Crystal; Symmetry; Case; Method; Remark; Result; experiment
ScGaNb2O8; P-1; 2 + 2 superlattice; DFT (PBEsol); -; average volume per atom 11 A^3/atom; -
Ag2AlGaS4; P2221; 2 + 2 superlattice; HSE06 hybrid DFT; -; calculated VBM–CBM gap 2.7 eV; -
wolframite-type gallium orthoniobate; -; -; DFT (PBEsol); doubtful; hole effective mass m_h* harmonically averaged over directions 2.086 m0; -
CrFeGe2; Fm-3m, #225; -; MACE-MPA-0 (machine-learned potential); -; bulk modulus B 79 GPa; -
TaWN; P4/nmm; -; PET-OMat-S (machine-learned potential); -; formation enthalpy -0.7 eV per atom; -
Cr2Ru3Rh3Zn4; Pmmm, #47; 2 + 2 superlattice; MACE-MPA-0 (machine-learned potential); -; average volume per atom 14 A^3/atom; -
CrMoP2; P-3m1, #164; 1 + 1 superlattice; DFT-LDA; -; formation enthalpy -0.7 eV per atom; -
KNaTe; P4/nmm, #129; -; PET-MAD-S 1.6 (machine-learned potential); -; "G_VRH 10.62 GPa; isotropic Young's modulus in the Voigt–Reuss–Hill (VRH) scheme 26.68 GPa; elastic stiffness constant C11 36.79 GPa; elastic stiffness constant C12 5.15 GPa; elastic stiffness constant C13 13.11 GPa; elastic stiffness constant C33 27.72 GPa"; -
ZrTiS2; Pmmn, #59; 2 + 2 superlattice; r2SCAN meta-GGA; -; formation enthalpy -1.6 eV per atom; -
Y2Pt4PbGe; P-3m1, #164; 1 + 1 superlattice; SCAN; -; D(E) averaged from about 0.4 eV below to about 0.4 eV above E_F 0.429 states/eV per atom; -
NbIrSi; F-43m, #216; -; PET-OMat-S (machine-learned potential); -; bulk modulus B 205 GPa; -
PtSi2; Fm-3m, #225; -; DFT (PBEsol); -; formation enthalpy -0.5 eV per atom; -
Hf3Nb3Si2; R-3, #148; 2 + 2 superlattice; r2SCAN meta-GGA; -; average volume per atom 18 A^3/atom; -
Pd3AuIn; C2/c, #15; -; r2SCAN meta-GGA; -; average bond length from Au to its 12 closest atoms 2.853 Å; -
CrPt; P4/mmm, #123; -; TM; -; formation enthalpy -0.1 eV per atom; -
LaAg2Pb2; I4/mmm, #139; -; PBEsol+D3(BJ); doubtful: it includes the strain energy of another functional's geometry; formation enthalpy -0.2 eV per atom; -
NbMoW6; Pmmm, #47; 1 + 1 superlattice; PET-OMat-S (machine-learned potential); -; "G_VRH 121.7 GPa; isotropic Young's modulus in the Voigt–Reuss–Hill (VRH) scheme 317.8 GPa; ν (Hill average) 0.306; polycrystalline longitudinal sound velocity 5.150 km s⁻¹; v_t (polycrystal) 2.724 km s⁻¹; elastic-constant Debye temperature T_D 357.2 K"; -
Ir3SiGe; P2/m, #10; 1 + 1 superlattice; HSE06 hybrid DFT; -; D(E) averaged from about 0.4 eV below to about 0.4 eV above E_F 0.174 states/eV per atom; -
Li2RuIrNi2Ga2; P-4m2; 2 + 2 superlattice; vdW-DF2; doubtful: it includes the strain energy of another functional's geometry; formation enthalpy -0.2 eV per atom; -
manganese(II) telluride (MnTe); Fm-3m, #225; -; DFT (PBEsol); not the ground state; "D(E) averaged from about 0.4 eV below to about 0.4 eV above E_F 0.846 states/eV per atom; spin polarisation near the Fermi level -44.42 %; highest spin moment of any atom 3.892 Bohr magnetons"; MnTe (NiAs type, P63/mmc): ordered moment 5 μB (for Mn)
Ni3Cu; C2/m, #12; -; DFT (PBEsol); -; formation enthalpy 0.0 eV per atom; -
AgPtCu2; P2/c; 4 + 4 superlattice; DFT (PBEsol); -; formation enthalpy 0.0 eV per atom; -
HfZrB; P2/m, #10; 1 + 1 superlattice; DFT (PBEsol); -; average volume per atom 16 A^3/atom; -
Cr4CoRh; Pmma, #51; 2 + 2 superlattice; r2SCAN meta-GGA; doubtful: the cells may be in different spin or electronic states, so their differences needn't come from the stated change; average volume per atom 12 A^3/atom; -
Sc3InS6; R3, #146; -; HSE06 hybrid DFT; -; average volume per atom 21 A^3/atom; -
ZrPdPtSiGe; C222, #21; 1 + 1 superlattice; DFT (PBEsol); -; "optical reflectivity at a wavelength of 589 nm 51.09 %; refractive index at 589 nm 2.972; 589 nm extinction coefficient 2.921; refractive index at 193 nm 1.866; 193 nm extinction coefficient 2.018"; -
MoPtPd; Imm2, #44; -; DFT (PBEsol); -; D(E) averaged from about 0.4 eV below to about 0.4 eV above E_F 0.620 states/eV per atom; -
Gd2MoO2; I4/mmm, #139; -; DFT (PBEsol); -; "D(E) averaged from about 0.4 eV below to about 0.4 eV above E_F 0.720 states/eV per atom; spin polarisation near the Fermi level -77.07 %; highest spin moment of any atom 6.804 Bohr magnetons"; -
NbPtSi; Pnma, #62; -; PBEsol+DMFT; -; calculated VBM–CBM gap 0.0 eV; -
BaAg2Ga; R-3m, #166; -; r2SCAN meta-GGA; -; D(E) averaged from about 0.4 eV below to about 0.4 eV above E_F 0.515 states/eV per atom; -
SnS2; I-42d; -; SevenNet-0 (machine-learned potential); -; average volume per atom 31 A^3/atom; -
Pt2Ag; P-3m1, #164; -; r2SCAN meta-GGA; -; "D(E) averaged from about 0.4 eV below to about 0.4 eV above E_F 0.919 states/eV per atom; G_VRH 59.32 GPa; isotropic Young's modulus in the Voigt–Reuss–Hill (VRH) scheme 162.5 GPa; elastic stiffness constant C11 347.9 GPa; elastic stiffness constant C12 159.3 GPa; elastic stiffness constant C13 145.2 GPa"; -